Simulation summary

1. hydroxylated (0001) surface of α-Al<sub>2</sub>O<sub>3</sub> with a bridging OH density of 15.3 nm⁻², reaction O-H* + Sb(NMe2)3 → O-Sb(NMe2)2* + HNMe2 (first ligand exchange), A = 1.37 nm² per surface cell: transition-state theory on HSE06-D3(BJ)//r²SCAN+rVV10 (remark: r2SCAN+rVV10 missed its lab check on barriers) log₁₀ of the first-order rate constant for reaction from the adsorbed state, in s⁻¹, at 100 °C 2.0, log₁₀ of the first-order rate constant for reaction from the adsorbed state, in s⁻¹, at 200 °C 4.0, log₁₀ of the first-order rate constant for reaction from the adsorbed state, in s⁻¹, at 300 °C 5.3, log₁₀ of the first-order rate constant for reaction from the adsorbed state, in s⁻¹, at 400 °C 6.2
2. WN (Pm-3m), migration of the platinum interstitial: RPBE on r²SCAN geometries (remark: not checked against measurements) migration barrier in all three dimensions 3.79 eV, transition-state solution energy of Pt, highest saddle, vs. elemental bulk Pt 7.78 eV, true interstitial energy above the ground-state configuration on a host lattice site 0.58 eV, E<sub>m</sub> for the direct interstitial mechanism, solute never residing on a host site 3.21 eV
3. bare Ru(0001), gain peak (mostly the N-H stretch of NH bonded to three Ru) in the infrared difference spectrum (after less before, reacting groups only, field normal to the surface, 20 cm-1 line width) of the step NH2* → NH* + H* (earlier: NH2 is adsorbed alone), 1.0 nm² cell: r²SCAN+rVV10 (remark: not checked against measurements; the product may have lower forms) gain in integrated IR intensity per cell, taken as that of one line of matching height 24 km/mol
4. a Ge dangling bond (backed by three Si) near the interface of SiO2 on relaxed Si0.75Ge0.25(001), 0.5 Å into the Si0.75Ge0.25 from interface 2, total charge 0, reaction: Ge• + HCl → Ge-Cl + H: HISS (remark: one path at one site in one model; not checked against measurements) reaction energy at infinite separation of reactants and products 1.29 eV
5. GaAs, Ta<sub>Ga</sub>, spin state with total moment 0 μB for defect charge +2 and 1 μB for defect charge +1: DD-r²SCAN (remark: such barriers missed their lab check, and real ones can be far lower) hole capture barrier E<sub>b</sub> (classical, CCD, initial charge state q = +1) 0.01 eV, ΔE<sub>b</sub> for h⁺ capture (Marcus), initial charge state +1 0.00 eV
6. amorphous phase of In-Ga-Zn-O with 1:2:1 cation stoichiometry, O atom (bonded to 2 Ga and 2 Zn; 3.98 Å from the defect) at an O vacancy holding one H (charge -1; as H on metal; the missing O was bonded to 1 In, 1 Ga and 1 Zn; nearest metals Ga at 1.8 Å, Zn at 2.1 Å, In at 2.6 Å, Zn at 3.0 Å and Ga at 3.2 Å): HSE06 on r²SCAN geometries (remark: such values missed their lab check; a learned potential made the glass; it may ionize in a larger cell; metals trap two of the electrons, and in HSE06 such forms are almost never as stable as charge +1) C_Q (e²qQ/h) of ¹⁷O -1.87 MHz
7. V_N carrying 2 extra H atoms near the Al<sub>2</sub>SiO<sub>5</sub>/GaN(0001) heterointerface, 1.5 Å inside GaN from interface 1, Al<sub>2</sub>SiO<sub>5</sub>/GaN on the (0001) Ga face: HISS (remark: one site in one model; the passivant doesn't stay bonded at the defect; the defect moves or rebonds away from this site; includes a wider rearrangement of the stack; an unsure charge correction; the same calculation in HSE06 missed its lab check) thermodynamic charge transition level ε(+5/+3) referenced to the GaN valence band maximum 1.89 eV
8. free-standing HfO<sub>2</sub> slab (parent phase: polar orthorhombic Pca21, orientation: (111), cation layers: 2), polar axis [001], (1×2) surface cell of 90 Å², 1 O²⁻ per cell transferred from the P− to the P+ surface, signs refer to the as-cut polarization: r²SCAN+rVV10 (remark: not checked against measurements; the film left that phase as it relaxed, and what it became depends on the search; the k-mesh can miss a band edge) electron affinity of the positive polar surface 2.47 eV, electron affinity of the negative polar surface 2.44 eV
9. TaN (P-62m), cleavage on the (10-10) plane, ε-phase structure, cut between atomic planes 1.50 Å apart, with Ta and N outermost on one side and Ta on the other: r²SCAN+rVV10 on r²SCAN geometries (remark: not checked against measurements; r2SCAN probably overstates the clean faces' magnetism) rigid decohesion energy (sum over both surfaces, no relaxation) 7.89 J/m^2, σ<sub>max</sub> of the rigid traction–separation curve (estimated at the r²SCAN peak position) 59.6 GPa
10. the reaction H2* → 2 H* on Al-terminated Al3Ta(110) precovered with 10.0 C per nm², 1.4 nm² cell: optB88-vdW//rev-vdW-DF2 (remark: the same calculation in rev-vdW-DF2 missed its lab check on clean surfaces' barriers; the surface itself rearranges; the layer rearranges into a lower form than its reference; counts from the reactant's rearranged layer; may include a further rebuilding of the surface; the products may have a lower form, or attract; a lower path may have been missed) E<sub>a</sub> of the reverse step, with the products adsorbed apart as the reference 1.18 eV
11. CH<sub>3</sub>CH<sub>2</sub>I* → C<sub>2</sub>H<sub>5</sub>* + I* on Rh(111) at a MeCp precoverage of 1.9 nm⁻², in-plane cell area 1.57 nm²: RPBE//rev-vdW-DF2 E<sub>a</sub> of the reverse step, with the products adsorbed apart as the reference 1.75 eV
12. Ge(110), with one H on each top Ge atom, etch step (*Ge)(*GeH)2GeH → the surface without it + GeH2(g) (GeH2 leaving, with its neighbour's H), 1.36 nm² cell: RPBE//r²SCAN+rVV10 (remark: r2SCAN+rVV10 missed its lab check on desorption; for the first to leave a perfect terrace) reaction energy to separated products 3.23 eV
13. the reaction Si2H6* → SiH3SiH2* + H* on Co/Si-terminated CoSi(100) precovered with 8.5 Cl per nm², 1.17 nm² cell: rev-vdW-DF2 (remark: this method missed its lab check on clean surfaces' barriers; the surface itself rearranges; the layer rearranges into a higher form than its reference, and a lower one may exist) E<sub>a</sub> of the reverse step, with the products adsorbed apart as the reference 0.55 eV
14. tetragonal (P42/nmc) ZrO2 with Y on 6.25% of the cation sites and H on 3.12% of the anion sites, stress-free, one quasi-random Zr30Y2O62H2 cell: HSE06 (remark: not checked against measurements) direction-averaged optical permittivity 4.71
15. diamond cubic Si (Fd-3m), Ge on Si's site next to S on Si's site, net spin 0 μB at charge +2 and 1 μB at charge +1: HISS configuration coordinate displacement ΔQ for the +2/+1 transition 2.34 amu^½ Å, ΔR<sub>max</sub> between charge states +2 and +1 0.24 Å
16. gas-phase ligand exchange Rh(hfac)(CO)2 + SiH2I2 → RhI(CO)2 + SiH2IOC(CF3)(CHC(CF3)(O)), hfac: hexafluoroacetylacetonate: PW6B95-D3(BJ)//ωB97X-D3(BJ) (remark: not checked against measurements) ΔH<sub>rxn</sub> at 298 K 69.0 kJ/mol
17. product complex of the gas-phase abstraction Ru(cod)(CO)3 + NH2 → Ru(cyclo[CH2CH2CHCHCH2CHCHCH])(CO)3 + NH3, doublet; cod: 1,5-cyclooctadiene: ωB97X-D3(BJ) C-H bond length (bond that breaks during the reaction) 2.76 Å, Mayer bond order (MBO) of the C–H bond cleaved during the reaction 0.00, r(N–H) for the bond made in the reaction 1.02 Å, N-H Mayer bond order (bond formed by the reaction) 0.98
18. amorphous SiO2 with 4.1 OH per nm², etch step (*O)SiF3 + HF(g) + NH3(g) → *OH + NH3(g) + SiF4(g) (HF breaking the last Si-O back bond, with NH3 as the proton's relay; once the site has reacted with 1 HF), at a site where one Si atom starts bonded to F at 1.56, F at 1.57, F at 1.57, O at 1.59 Å, 1.45 nm² cell: ωB97M-V//r²SCAN+rVV10 (remark: r2SCAN+rVV10 missed its lab check on barriers; a barrierless path may exist; a higher saddle may lie on the way; one patch of a glass that a learned potential made; one site of one small amorphous model; the saddle covers only a later part of the step; the surface is metastable, as it has a lower form) forward activation energy, relative to the initial state (IS) 0.56 eV, E<sub>TS</sub> relative to the separated reactants -0.95 eV
19. a free-standing (100) film of 6 cation layers cut from cubic (fluorite, Fm-3m) CeO2, with 1 × (O replaced by NH) on each face per 29 Å² cell: r²SCAN+rVV10 (remark: not checked against measurements; sensitive to the arrangement of H) absolute vacuum-level difference between the two surfaces 0.00 eV, ionisation energy minus that of the adsorbate-free film (taken from the bulk valence band edge, mean of both sides) -0.71 eV
20. ZnO, Se<sub>O</sub>, spin state with total moment 0 μB for defect charge +2 and 1 μB for defect charge +1: DD-r²SCAN (remark: one vibration describes it poorly; from an extrapolated curve; such barriers missed their lab check, and real ones can be far lower) classical e⁻ capture barrier (CCD curve crossing, q<sub>initial</sub> = +2) 0.01 eV, E<sub>b</sub> (Marcus), electron capture, q = +2 0.07 eV, ΔE<sub>b</sub> for h⁺ capture (Marcus), initial charge state +1 0.26 eV
21. amorphous ZrO<sub>2</sub> film with TiN(001) top and bottom electrodes and 5.2 × 10¹⁴ cm⁻² of extra oxygen, added O atom (bonded to 5 Ti at 2.10 to 2.22 Å; 2.3 Å into the electrode from the electrode's outer plane) at interstitial O (2.3 Å into the electrode from the electrode's outer plane) in a stack: r²SCAN ΔSCF (remark: atoms' shifts narrowly missed their lab check; one small model of the interface; includes a wider rearrangement of the stack; atoms move off their sites; the shift's zero is unsure by a few tenths of an eV; includes this model's interface dipole) O 1s BE shift (reference: mean peak position in defect-free amorphous ZrO<sub>2</sub>, 3–5.5 Å from the metal) 0.94 eV
22. gaseous MoCl2Br2, name: dibromodichloromolybdenum: G0W0@ωB97X-D3(BJ)//ωB97X-D3(BJ) (remark: not checked against measurements) E<sub>B</sub> of occupied level 1 (numbered from the HOMO, degenerate levels grouped) 9.0 eV, E<sub>B</sub> of occupied level 2 (numbered from the HOMO, degenerate levels grouped) 10.9 eV, E<sub>B</sub> of occupied level 3 (numbered from the HOMO, degenerate levels grouped) 11.2 eV, E<sub>B</sub> of occupied level 4 (numbered from the HOMO, degenerate levels grouped) 11.5 eV, E<sub>B</sub> of occupied level 5 (numbered from the HOMO, degenerate levels grouped) 12.0 eV, E<sub>B</sub> of occupied level 6 (numbered from the HOMO, degenerate levels grouped) 12.3 eV
23. amorphous oxide of In and Zn in the atomic ratio 1:2, O atom (bonded to 1 In and 3 Zn; 2.70 Å from the defect) at an O vacancy holding one H (charge -1; as H on metal; the missing O was bonded to 2 In and 2 Zn; nearest metals Zn at 1.9 Å, In at 2.1 Å, In at 2.3 Å, Zn at 2.7 Å and Zn at 3.2 Å): HSE06 on r²SCAN geometries (remark: such values missed their lab check; a learned potential made the glass; it may ionize in a larger cell; metals trap two of the electrons, and in HSE06 such forms are almost never as stable as charge +1) C_Q (e²qQ/h) of ¹⁷O -1.49 MHz
24. GaN(000-1) with adsorbed H, reaction SiH2(g) + H* → SiH3* (insertion in a surface bond) at a surface N atom, fractional H surface coverage 0.75, slab supercell with 1.05 nm² surface area per side: HSE06-D3(BJ)//r²SCAN+rVV10 (remark: not checked against measurements) surface reaction barrier from the adsorbed reactant, E<sub>act</sub> 3.14 eV, reverse barrier 3.42 eV
25. glassy Ga<sub>2</sub>O<sub>3</sub>, Ga atom (bonded to 5 O at 1.87 to 1.97 Å), non-defective cell, melt-quench realization 8: r2SCAN (remark: such values missed their lab check; a learned potential made the glass) ⁷¹Ga quadrupole coupling C_Q (eQV_zz/h) -10.9 MHz, electric field gradient asymmetry parameter 0.38
26. gas-phase dissociative ionization e⁻ + AsH(OiPr)2 → As(OiPr)2 + H⁺ + 2 e⁻: r²SCAN-D4//ωB97X-D3(BJ) (remark: not checked against measurements) thermochemical reaction threshold ΔE(0 K) 16.42 eV
27. cubic CaF<sub>2</sub>, F<sub>i</sub>, spin state with total moment 1 μB for defect charge 0 and 0 μB for defect charge -1: HISS (remark: the carrier changes its orbital on the way; such barriers missed their lab check, and real ones can be far lower) classical e⁻ capture barrier (CCD curve crossing, q<sub>initial</sub> = 0) 1.81 eV, ΔE<sub>b</sub> for h⁺ capture (Marcus), initial charge state -1 0.00 eV
28. free-standing Hf<sub>0.5</sub>Zr<sub>0.5</sub>O<sub>2</sub> slab (parent phase: polar orthorhombic Pca21, orientation: (010), cation layers: 6), spontaneous polarization along c, Hf/Zr/Hf/Zr plane sequence, top and bottom surfaces each with 1 HF added per 27 Å²: one-shot HSE06 on r²SCAN+rVV10 orbitals and geometries (remark: not checked against measurements; the bare film is only metastable; sensitive to the arrangement of H) ionisation energy minus that of the adsorbate-free film (taken from the bulk valence band edge, mean of both sides) 0.42 eV
29. SiH(OH)<sub>2</sub>–GeH<sub>3</sub> + H<sub>3</sub>O⁺(aq) (Si–Ge acid hydrolysis, SiGe cluster model), microsolvated by 3 additional H2O, c(etchant) = 1 mol/L, direct path without an adduct: PBE0-D3(BJ)/SMD//B3LYP-D4 (remark: this method missed its lab check; probably too high, as the hydronium must stay beside the bond) free energy of the pre-reaction complex with respect to the isolated reactants at 25 °C 25.5 kJ/mol, G(TS1) − G(separated reactants) at 25 °C (forming Si–O and breaking Si–Ge with H transfer) 121.0 kJ/mol, G<sub>rel</sub> of the intermediate after bond scission and attachment of a new group to the center (25 °C, reference: separated reactants) 94.4 kJ/mol, relative Gibbs energy of TS2 (2 H transfers, 25 °C, separated reactants = 0) 90.6 kJ/mol, ΔG<sub>PC</sub> relative to isolated reactants (T = 25 °C) -43.5 kJ/mol
30. N at the coincidence interface of Cu(111) with N-terminated wurtzite AlN(000-1), Γ = 1/0.72 atoms/nm², 13:9 interface supercell, twisted by 13.9°, AlN lattice strained -2.2% and -2.2%: r2SCAN (remark: not checked against measurements; an idealized interface, with no sites tried inside the AlN; the cell's two interfaces act on each other across the thin layer; the fracture surfaces are metastable; the conductor would break within itself first) interstitial-solute segregation energy to the Cu fracture surface from bulk copper (negative for favorable segregation) -0.95 eV
31. amorphous InGaZnO4 with 6.9 OH per nm², band of the O-H stretch of weakly hydrogen-bonded OH bonded to two Zn (one mode per cell) at the reacting site after the step O-H* + SiH3(NiPr2) → O-SiH3* + HNiPr2, 1.2 nm² cell: r²SCAN+rVV10 (remark: one small patch, and a learned potential made the glass; the product may have lower forms) mean length of the bonds involved in the stretch 0.969 Å, Cartesian harmonic force constant k coupling the two atoms along their bond 46.9 eV/Å², H···O hydrogen-bond length 2.32 Å
32. LaF3(0001), ligand transfer F* + MoO2Cl2 → Cl* + MoO2FCl, which hands Cl to a top La atom (originally bonded to 9 F), 1.33 nm² cell: rev-vdW-DF2//r²SCAN+rVV10 (remark: not checked against measurements) ΔE<sub>ads</sub> before reaction (negative if bound) -1.06 eV